Computed values

Within GGA-PBEsol, Cd3 Pd2 (space group No. 164) is found to have an elastic stiffness c33 of 191.6 GPa, an elastic stiffness c44 of 17.22 GPa, a Poisson's ratio ν_H in the Hill approximation of 0.390, a v_L (polycrystal) of 3.745 km/s, a shear sound speed (polycrystalline) of 1.593 km/s and a Debye temperature (elastic) of 200.4 K. Within r2SCAN+rVV10, Al2 Nb1 Ti2 (space group No. 38) is found to have a mean density of states in a window of roughly ±0.2 eV centred on E_F of 0.799 states/eV per atom. Within LAK, As1 Lu1 Sc1 Te1 (space group No. 160) is found to have a mean density of states in a window of roughly ±0.2 eV centred on E_F of 0.491 states/eV per atom and a Fermi-surface average of v_F of 3.875 10⁵ m/s. Hg2 Se4 Te1 Zn3 (space group No. 160) (under an applied pressure of 6 GPa) was studied in r²SCAN, where its V/N equals 24.3 Å³/atom.